| Compound | Functional | Remark | ε∞ | Static dielectric constant (electronic + ionic) |
|---|---|---|---|---|
| HfO2-Lu2O3-Al2O3 glass (molar ratio 71:21.9:7.1) | r2SCAN+rVV10 | a learned potential made the glass | 3.93 | 16.0 |
| amorphous Al83Lu12Si5 oxide | r2SCAN+rVV10 | a learned potential made the glass | 2.90 | 8.96 |
| La2O3-HfO2-ZrO2 glass (molar ratio 31.6:57.9:10.5) | r2SCAN+rVV10 | a learned potential made the glass | 4.27 | 21.9 |
| Ga2O3-Bi2O3-TeO2 glass (molar ratio 30.2:28.6:41.3) | r2SCAN+rVV10 | a learned potential made the glass | 4.42 | 22.5 |
| amorphous Si79Al11B10 oxide | r2SCAN+rVV10 | a learned potential made the glass; the cells have voids | 2.20 | 4.09 |
| Si0.76Ba0.14Al0.1O1.41N0.27 glass | r2SCAN+rVV10 | a learned potential made the glass | 2.60 | 6.84 |
| Al2O3-SiO2-TiO2-La2O3 glass (molar ratio 42.6:36.8:16.2:4.4) | r2SCAN+rVV10 | a learned potential made the glass | 2.96 | 10.2 |
| TiO2-HfO2 glass (27 mol% HfO2, balance TiO2) | r2SCAN+rVV10 | a learned potential made the glass | 5.22 | 28.0 |
| ZrO2-Al2O3 glass (molar ratio 73.4:26.6) | r2SCAN+rVV10 | a learned potential made the glass | 3.98 | 17.8 |
| amorphous Ta61Bi29Al10 oxide | r2SCAN+rVV10 | a learned potential made the glass | 4.50 | 22.7 |
| Al2O3-B2O3 glass (50 mol% B2O3, balance Al2O3) | r2SCAN+rVV10 | a learned potential made the glass | 2.49 | 6.09 |
| SiO2-GeO2-Al2O3 glass (molar ratio 76.3:16.1:7.5) | r2SCAN+rVV10 | a learned potential made the glass | 2.28 | 4.46 |
| HfO2-TiO2-ZrO2 glass (39 mol% TiO2 and 10 mol% ZrO2, balance HfO2) | r2SCAN+rVV10 | a learned potential made the glass | 4.74 | 22.4 |
| amorphous Hf76Sc14Ta10 oxide | r2SCAN+rVV10 | a learned potential made the glass | 4.42 | 20.8 |
| amorphous B53Si47 oxynitride with 32% N | r2SCAN+rVV10 | a learned potential made the glass; the cells have voids | 2.49 | 4.21 |
| silicon aluminum oxynitride glass (Si₀.₇Al₀.₃O₁.₀₈₄N₀.₅₁) | r2SCAN+rVV10 | a learned potential made the glass | 2.92 | 6.62 |
| Hf0.76Zr0.17Y0.07O0.84N0.75 glass | r2SCAN+rVV10 | a learned potential made the glass | 5.95 | 26.7 |
| B0.64N0.07H0.29 glass (2.025 g/cm3) | r2SCAN+rVV10 | a learned potential made the glass | 8.55 | 10.4 |
| As39Te28Ge18Se15 glass | r2SCAN+rVV10 | a learned potential made the glass | 12.9 | 18.2 |
| Si0.17C0.45N0.23H0.15 glass (3.127 g/cm3) | r2SCAN+rVV10 | a learned potential made the glass; the glass is under strong stress; the alloy has partly unmixed | 5.84 | 9.24 |
| amorphous Ta65Al27Zr8 oxide | r2SCAN+rVV10 | a learned potential made the glass | 3.79 | 14.4 |
| Si0.87Mg0.13O0.88N0.66 glass | r2SCAN+rVV10 | a learned potential made the glass | 3.04 | 6.96 |
| As47Se31Ge22 glass | r2SCAN+rVV10 | a learned potential made the glass | 11.4 | 17.7 |
| In2O3/Ga2O3-doped ZnO glass (18.2 mol% In2O3 and 3 mol% Ga2O3) | r2SCAN+rVV10 | a learned potential made the glass | 4.39 | 14.1 |
| S58Ge42 glass | r2SCAN+rVV10 | a learned potential made the glass | 6.60 | 12.7 |
| Al0.7Hf0.22Si0.08O0.93N0.48 glass | r2SCAN+rVV10 | a learned potential made the glass | 3.81 | 12.7 |
| Si0.84Sr0.16O0.35N0.99 glass | r2SCAN+rVV10 | a learned potential made the glass | 3.59 | 9.38 |
| SiO2-MgO-Al2O3 glass (molar ratio 66.3:30.1:3.6) | r2SCAN+rVV10 | a learned potential made the glass | 2.41 | 5.75 |
| ZrO2-Ta2O5-SiO2-Nb2O5 glass (molar ratio 68.3:16.2:12:3.6) | r2SCAN+rVV10 | a learned potential made the glass | 4.30 | 20.0 |
| In2O3-ZnO-Al2O3 glass (molar ratio 40.7:51.9:7.4) | r2SCAN+rVV10 | a learned potential made the glass | 4.29 | 14.8 |
| ZrO2-Al2O3-TiO2 glass (molar ratio 81.9:6.4:11.7) | r2SCAN+rVV10 | a learned potential made the glass | 4.56 | 22.2 |
| ZrO2-La2O3-TiO2-SiO2 glass (molar ratio 58.6:14.9:13.8:12.6) | r2SCAN+rVV10 | a learned potential made the glass | 4.26 | 20.7 |